First-principles data

Within HSE06 hybrid DFT, the Cd_Zr defect in m-ZrO2 (charge -1, spin 1/2, about C1 symmetry, nucleus: O with 3 Zr at 2.14 to 2.24 Å and 1 Cd at 2.34 Å, 2.68 Å from the atom with the most spin) (remark: this charge is never the stable one) is found to have a principal ¹⁷O hyperfine value (smallest in size) of 0.48 MHz, a principal ¹⁷O hyperfine value (middle in size) of 0.97 MHz, a principal ¹⁷O hyperfine value (largest in size) of -15.9 MHz and a core-polarization part of the isotropic ¹⁷O hyperfine coupling of 4.59 MHz.

Within HSE06 hybrid DFT, the (Mg_Hf–H_i) defect complex in o-HfO2 [Pca21, #29] (charge 0, spin 1/2, about C1 symmetry, nucleus: O with 3 Hf at 2.05 to 2.15 Å, 2.76 Å from the atom with the most spin) (remark: this charge is never the stable one; the electron may be partly the host's own) is found to have a principal ¹⁷O hyperfine value (smallest in size) of -1.12 MHz, a principal ¹⁷O hyperfine value (middle in size) of -1.23 MHz, a principal ¹⁷O hyperfine value (largest in size) of -14.5 MHz and a core-polarization part of the isotropic ¹⁷O hyperfine coupling of 3.47 MHz.

Rh on Ti's site in tetragonal SrTiO3 [I4/mcm] (charge +1, spin 1, about C1 symmetry, nucleus: O with 1 Ti at 1.93 Å, 1 Rh at 1.99 Å and 2 Sr at 2.67 to 2.70 Å, 1.99 Å from the atom with the most spin) was studied in HSE06 hybrid DFT (remark: some of the distortion may be the host's own), where its principal ¹⁷O hyperfine value (smallest in size) equals 1.94 MHz, its principal ¹⁷O hyperfine value (middle in size) equals 3.04 MHz, its principal ¹⁷O hyperfine value (largest in size) equals -5.56 MHz and its core-polarization part of the isotropic ¹⁷O hyperfine coupling equals 1.17 MHz.

The (Ga_Hf–Ta_Hf) defect complex in ordered Hf0.5Zr0.5O2 [Pc, #7] (polar orthorhombic phase, Hf and Zr in alternate (001) planes, charge +1, spin 1/2, about C1 symmetry, nucleus: O with 2 Zr at 2.04 to 2.15 Å and 1 Hf at 2.14 Å, 2.83 Å from the atom with the most spin) was studied in HSE06 hybrid DFT (remark: a lower, rearranged state exists), where its principal ¹⁷O hyperfine value (smallest in size) equals -0.45 MHz, its principal ¹⁷O hyperfine value (middle in size) equals -0.54 MHz, its principal ¹⁷O hyperfine value (largest in size) equals -9.06 MHz and its core-polarization part of the isotropic ¹⁷O hyperfine coupling equals 2.15 MHz.